BiCo6Sc12 [Im-3] was studied in r2SCAN, where its color coordinate L* equals 78, its a* coordinate in CIELAB color space equals 0.00, its b* coordinate in CIELAB colour space equals -1 and its CIELAB chroma C* equals 1.
Ca2Ge3Pd4 [Cmce] was studied in r2SCAN, where its color coordinate L* equals 80, its a* coordinate in CIELAB color space equals 2, its b* coordinate in CIELAB colour space equals 12 and its CIELAB chroma C* equals 13.
Within r2SCAN, YScPd2 [P4/mmm] is found to have a color coordinate L* of 73, an a* coordinate in CIELAB color space of 6, a b* coordinate in CIELAB colour space of 18 and a CIELAB chroma C* of 19.
Within r2SCAN, Y4CoAg [F-43m] is found to have a color coordinate L* of 80, an a* coordinate in CIELAB color space of 4, a b* coordinate in CIELAB colour space of -5 and a CIELAB chroma C* of 6.
Within r2SCAN, HfPZr [Pnma] is found to have a color coordinate L* of 76, an a* coordinate in CIELAB color space of 1, a b* coordinate in CIELAB colour space of 4 and a CIELAB chroma C* of 4.
Ba3Ga8Pt3 [Immm] was studied in r2SCAN, where its color coordinate L* equals 79, its a* coordinate in CIELAB color space equals 0.00, its b* coordinate in CIELAB colour space equals 6 and its CIELAB chroma C* equals 6.
LaSi3 [Cmcm] was studied in r2SCAN, where its color coordinate L* equals 80, its a* coordinate in CIELAB color space equals -1, its b* coordinate in CIELAB colour space equals 4 and its CIELAB chroma C* equals 4.
Within r2SCAN, Al2Cu3Th [Cmmm] is found to have a color coordinate L* of 82, an a* coordinate in CIELAB color space of -1, a b* coordinate in CIELAB colour space of 1 and a CIELAB chroma C* of 2.